Within transition-state theory on rev-vdW-DF2//r2SCAN+rVV10, the reaction Hf(NMe2)4 → C8H23HfN4* + H* (by C-H scission; Hf(NMe2)4 = tetrakis(dimethylamido)hafnium) at a full inhibitor layer of 1,3-dimethylimidazol-2-ylidene (bound by IMe → C5H7N2* + ½ H2; 3.8 per nm²), less one molecule per cell, on bare Ru(0001) surface (1.57 nm² cell, gas at 10 Pa) (remark: not checked against measurements; with estimated vibrations) is found to have an activation energy for reaction out of the adsorbed state from the Arrhenius equation at 250 °C of 1.18 eV, a lg(k/s⁻¹) for the reaction starting from the adsorbed state, 250 °C of -2.7, a log10(k_−1/s⁻¹) for the reverse step at 250 °C of 4.2 and a log10 γ (γ = reaction probability per collision) at 250 °C of -14.7. the gas-phase dissociative electron attachment e⁻ + SnMe3(CH2SiMe3) → SnMe3⁻ + CH2SiMe3 was studied in r2SCAN-D4//ωB97X-D3(BJ) (remark: not checked against measurements), where its thermochemical reaction threshold ΔE(0 K) equals 1.22 eV. Within DFT-r2SCAN, an O atom (bonded to 2 In, 1 Ga and 1 Zn; 2.82 Å from the defect) at an O vacancy (charge +2; the missing O was bonded to 2 Ga and 1 Zn; nearest metals Zn at 1.6 Å, Ga at 2.3 Å, Ga at 2.3 Å, Ga at 2.6 Å and Ga at 3.2 Å) in amorphous InGaZnO4 (remark: such values missed their lab check; a learned potential made the glass) is found to have an electric quadrupole coupling constant C_Q of the O-17 nucleus of 1.27 MHz and an EFG asymmetry parameter η of 0.63. Within DFT-HSE06, an Ag substitutional in Si-I (charge -2, spin 1/2, about C1 symmetry, nucleus: Si with 4 Si at 2.36 to 2.37 Å, 5.84 Å from the atom with the most spin) is found to have a Voronoi spin population of the atom of 0.040 electrons, a local s-channel spin population (PAW-sphere projection) of 0.003 electrons, a site-projected net spin of p character (PAW sphere) of 0.009 electrons and an integrated d spin density inside the atomic PAW sphere of 0.003 electrons.